Computed values

Formula, Space group, System, Method, Calculated bandgap energy [eV]
ScMo₂AlIn₃, "Cm, no. 8", -, r2SCAN+D3(BJ), 0.00
Cu₂In₂S₃Te, "C2, no. 5", at 1 GPa, hybrid DFT (HSE06), 1.22